r2SCAN+SOC gives cadmium at the molybdenum position (10-fold site) in MoAl4 (space group Cm) (on 1 of 6 sublattice sites) (remark: doubtful: it includes the strain energy of another functional's geometry) a substitution energy of 2.7 eV.
HSE06 predicts that MoCr4 (space group I4/m) (remark: doubtful: it includes the strain energy of another functional's geometry) has an enthalpy of formation of 0.9 eV atom⁻¹.